First-principles data

[rev-vdW-DF2] Sc(CH3NCH2)(N(CH3)2)2 on the Al/Sc-terminated Al3Sc(111) surface: shortest bond from adsorbate Sc to surface Al = 2.86 Å, shortest bond from adsorbate Sc to surface Sc = 3.23 Å, shortest bond from adsorbate C to surface Al = 2.14 Å, shortest bond from adsorbate C to surface Sc = 2.35 Å, shortest bond from adsorbate H to surface Sc = 2.17 Å, shortest bond from adsorbate N to surface Al = 2.03 Å